compound & symmetry & case & functional & calculated smallest direct gap [eV] & measured \\
\hline
ScTaO4 & Pc & - & DFT-LDA & 3.095 & - \\
InGaAsCl & R3m & - & rev-vdW-DF2 & 1.168 & - \\
Sn3S4Se2 & P3m1 & - & PBE0@PBE & 2.584 & - \\
KBr & Fm-3m & in the KCl lattice & DFT (PBEsol) & 4.728 & unstrained KBr (Fm-3m): band gap 7.5 eV \\
GaHfN2F & P-6m2 & - & MS2 & 1.621 & - \\
scotlandite (PbSO3) & - & (010) in-plane biaxial strain of +2.25% & DFT (PBEsol) & 3.210 & - \\
ordered Sn0.5Si0.5O2 & Cmmm & in the TiSiO4 lattice & HSEsol & 4.627 & - \\
YGa2AlAs4 & Pm & - & AM05 & 0.398 & - \\
ordered Sn0.25Ge0.75Se0.5S0.5 & Pm & (001) in-plane biaxial strain of +1.5% & HSE06@PBE & 1.586 & - \\
GaAl2P3 & Cc & (010) in-plane biaxial strain of +3.6%, no out-of-plane cell relaxation & HSE06@PBE & 2.559 & - \\
ordered W0.75Mo0.25SSe & Cm & - & r²SCAN+rVV10 & 1.419 & - \\
rhombohedral KAsF6 & R-3 & - & HSE06@PBE & 7.259 & - \\